DFT results

With PBEsol, we obtain for SnSi2 [P3m1] (-3.6% biaxial strain in the (0001) plane, other dimensions held) a density of states within about 0.4 eV of the Fermi energy of 0.208 states/eV per atom. With PBEsol, we obtain for Ta4WMo3N8 [C2/m] (+2.25% biaxial strain in the (010) plane, other dimensions held) a density of states within about 0.4 eV of the Fermi energy of 0.425 states/eV per atom, an E_strain of 27.32 meV per atom and a ⟨σ∥⟩ (tension positive) of 18.24 GPa.